Computed values

At the r2SCAN meta-GGA level, a W$_3$TaSi$_8$(001) slab (space group C2/m) (film 4.0 angstroms in thickness) shows an average distance from each atom to its closest neighbor of 2.511 Å, a vertical distance between the film's topmost and bottommost nuclei of 2.469 Å and a min. internuclear distance of 2.469 Å.

At the DFT (PBEsol) level, a neutral missing calcium atom (v$_\text{Ca}$) in TiIn$_2$CaO$_6$ (space group R3) (40-atom simulation cell) shows a cell spin magnetic moment of 2 Bohr magnetons and a maximum local spin moment of 0.321 Bohr magnetons.

At the rev-vdW-DF2 level, a PbTe$_2$(100) slab (space group Pnnm) (film 9.2 angstroms in thickness) shows an E$_{vac}$ − E$_F$ of 4.45 eV.

According to r²SCAN+rVV10, a neutral copper antisite on the aluminum site (Cu$_\text{Al}$) (next to 8 Cu and 4 Ni) in Al$_2$Cu$_5$Ni (space group P4/mmm) (32-atom cell, μ$_i$ = μ$_i$(pure element)) has a defect formation energy of 1.26 eV.

At the PET-OMat-S (machine-learned potential) level, GaPd$_4$Y$_5$ (space group P4/mmm) shows a lowest zone-center optical phonon frequency (negative if imaginary) of 37.94 cm^-1.

According to MACE-MPA-0 (machine-learned potential), Pt$_4$Sc$_2$PrLaGe$_4$ (space group C2/m) has an arithmetic mean of the Voigt and Reuss shear moduli of 40.01 GPa, an E$_{Hill}$ of 105.9 GPa, a maximum phonon frequency at Γ (simulation cell) of 239.5 cm^-1, a mixing energy relative to LaScPt$_2$Ge$_2$ and PrScPt$_2$Ge$_2$ in the P$\bar{3}$m1 structure of 0.726 meV per atom, a Poisson's ratio (Hill) of 0.323 and a v$_L$ (polycrystal) of 3.940 km/s.

According to HISS, Al$_3$Cu$_2$NiZr$_3$ (space group P$\bar{6}$2m) has a DOS within ~0.2 eV of E$_F$ of 0.304 states/eV per atom.

According to optB88-vdW, Zr substituting for Hf in HfTiAsP (space group P-6m2) (1 in 8) (remark: doubtful: it includes the strain energy of another functional's geometry) has a substitutional energy of -0.29 eV.